Calculated properties

1. TiWNi2Si4 (space group P2/m), at a pressure of 8 GPa: DFT-PBE d_max from Ni to its first coordination shell 2.444 Å, volume change -4.707 %
2. CrTi4NbN6 (space group P-3m1), uniaxial strain ε = -1% along [0001]: DFT-PBEsol (remark: doubtful) DOS within ~0.4 eV of EF 0.433 states/eV per atom, maximum spin magnetic moment on a single atom 2.064 Bohr magnetons, strain energy 1.112 meV/atom